Pd₃InSn₂ (P6̄m2, no. 187) by PET-OMAD-S (machine-learned potential) → total energy minus that of the P6/mmm configuration in which 60% of pairs are unlike 36.63 meV per atom
Ru₃GaGe₂ (P6₃/mmc, no. 194) by hybrid DFT (HSE06) (remark: doubtful: it includes the strain energy of another functional's geometry) → total energy minus that of the P6/mmm configuration in which 60% of pairs are unlike 105.4 meV per atom